Crystal & Space group & Theory & Phonon-limited resistivity at 300 K [μΩ cm] \\
\hline
AlZnCa & C2/m & PBEsol & 24.3 \\
ScLa$_{3}$S$_{4}$ & Cmmm & r2SCAN & 30.0 \\